Calculated properties

Q: What does HISS give for the (110) face of NaCl-type scandium monoselenide (9.5-Å-thick slab)?
A: The calculated bandgap energy is 0.00 eV.

Q: What does HISS give for the (001) surface of VPd (space group P4/nmm) (17.8 Å film)?
A: The calculated bandgap energy is 0.00 eV.

Q: What does r²SCAN+D3(BJ) give for the (100) face of yttrium scandium nitride YSc2N3 (space group No. 63) (11.4-Å-thick slab)?
A: The calculated bandgap energy is 1.25 eV.

Task: estimate the r²SCAN result for the Ir-In-Ga compound Ir2InGa (space group No. 123).
Answer: calculated bandgap energy 0.00 eV